{"formula": "Sr2AgBi2", "sg": "C2/m", "xc": "r2SCAN+rVV10", "unscreened Drude plasma energy [eV]": 1.68, "minimum Drude plasma frequency over polarization directions [eV]": 0.95, "lowest plasmon energy [eV]": 10.70, "percentage of solar radiation absorbed by an opaque slab [%]": 56, "visible transmittance T_vis at a film thickness of 10 nm [%]": 38, "width of the hyperbolic frequency range [eV]": 0.00}